According to DFT (PBEsol), a film, in (010) orientation, of CuRuO₄ (~9 Å thick ({100} of the parent tetragonal lattice), outermost O replaced by N) has an average nearest-neighbor distance of 1.812 angstrom, a distance between the outermost atomic planes of 8.765 angstrom and a nearest-neighbor distance between a substituted site and the rest of the film of 1.689 angstrom.
According to HSE06 hybrid DFT, a Pb₂K₂AsSb(112̄0) slab [P3m1] (4.4 Å thick film) has an average nearest-neighbor distance of 2.960 angstrom, a height difference between the highest and lowest nuclei in the film of 5.199 angstrom and a shortest interatomic contact of 2.671 angstrom.
According to HSE06 hybrid DFT, an antifluorite Rb₂O(110) slab [Fm3̄m] (14.2 Å thick film) has an average nearest-neighbor distance of 2.808 angstrom, a height difference between the highest and lowest nuclei in the film of 12.11 angstrom and a shortest interatomic contact of 2.717 angstrom.
According to DFT (PBEsol), a film, in (101̄1) orientation, of VB₂ (approx. thickness 8 Å, Ta instead of the outermost V) has an average nearest-neighbor distance of 1.877 angstrom, a distance between the outermost atomic planes of 6.670 angstrom and a nearest-neighbor distance between a substituted site and the rest of the film of 2.252 angstrom.